Simulation summary

Formula & Symmetry & Case & Method & Result \\
\hline
BeLi$_{2}$SiO$_{4}$ & #7 & - & G0W0 with the Bethe-Salpeter equation (from r2SCAN) & lowest direct excitonic transition energy from G₀W₀ and the Bethe–Salpeter equation 8.94 eV; calculated binding energy of the exciton associated with the optical gap 1.12 eV \\
CdCu$_{2}$GeSeS$_{3}$ & #8 & H at an interstitial site (H$_{i}$) & r2SCAN, against HSE06's band edges & E$_{C}$ − E$_{D}$ 0.34 eV; distance of the deepest charge transition level from the closer band edge 0.34 eV; acceptor energy level E$_{A}$ measured from the top of the valence band 1.07 eV; ΔE$_{form}$(H_i, q = +1) at the VBM 0.89 eV \\